Q: What does PBEsol give for monoclinic AlGa2P3O12 [No. 5] (remark: doubtful: it includes the strain energy of another functional's geometry)?
A: The excess enthalpy over a mechanical mixture of P3121 GaPO4 and P3121 AlPO4 is 0.511 meV per atom.